Formula & Space group & System & Method & Remark & Equilibrium activation energy Q for diffusion via Os vacancies in the Os-rich limit, measured from its lowest-energy site [eV] & Equilibrium Ea for Al-vacancy-assisted diffusion from the ground-state site, Os-rich [eV] & Equilibrium Ea for Os-vacancy-assisted diffusion from the ground-state site, Al-rich [eV] & Equilibrium activation energy Q for diffusion via Al vacancies in the Al-rich limit, measured from its lowest-energy site [eV] \\
\hline
OsAl & Pm-3m & dissolved Ni, rich limits set by the pure elements or spontaneous vacancies, ignoring other compounds & RPBE on r2SCAN geometries & the same calculation in r2SCAN missed its lab check; this route is in doubt & 3.96 & 6.72 & 3.24 & 8.90 \\